DFT results

[r2SCAN+U] LiNbO3-type MgTiO3 in R3c: mass density = 3.91 g/cm³ [lab value: MgTiO3 (hexagonal, R-3): density 3.91 g/cm³]
[r²SCAN] Al2CN in No. 115: magnetic moment per atom = 0.00 μ_B/atom